Computed values

* AuGaLa2 [Amm2]: r2SCAN meta-GGA electronic density of states N(EF) with SO coupling 0.79 per eV per atom
* CoAu2F8 [C2/m]: r²SCAN+U+rVV10 electronic density of states N(EF) with SO coupling 0.16 per eV per atom
* Au3SnY4 [Pmm2]: r2SCAN meta-GGA electronic density of states N(EF) with SO coupling 0.65 per eV per atom
* Bi2MgRhO6 [P21/c]: r2SCAN meta-GGA electronic density of states N(EF) with SO coupling 0.25 per eV per atom
* In2Ta2NbSe6 [R32]: r2SCAN meta-GGA electronic density of states N(EF) with SO coupling 0.29 per eV per atom
* LaIrCuGa2 [P4/nmm]: r2SCAN meta-GGA electronic density of states N(EF) with SO coupling 0.49 per eV per atom
* CuPd2Te4 [C2/m]: r2SCAN meta-GGA electronic density of states N(EF) with SO coupling 0.60 per eV per atom
* Ge3Ir4SbSr2 [P-4m2]: r2SCAN meta-GGA electronic density of states N(EF) with SO coupling 0.43 per eV per atom